Computed values

LiBiCl4 [I4_1/a] by DFT-r2SCAN -> density ρ 4.16 g/cm³, E_compound − E_competing phases 19 meV/atom, energy of cohesion 2.95 eV atom⁻¹
YAl(HF2)3F3 [R3] by DFT-r2SCAN -> density ρ 2.87 g/cm³, energy of cohesion 4.65 eV atom⁻¹
YNi3Rh2Si3 [Cmcm] by DFT-r2SCAN -> density ρ 7.15 g/cm³, E_compound − E_competing phases 45 meV/atom, energy of cohesion 5.59 eV atom⁻¹, DOS at the Fermi level 0.42 per eV per atom
FeF3 [Im-3] by r2SCAN+U -> density ρ 3.50 g/cm³; vs lab value: FeF3 (D0_12, R-3c): density 3.52 g/cm³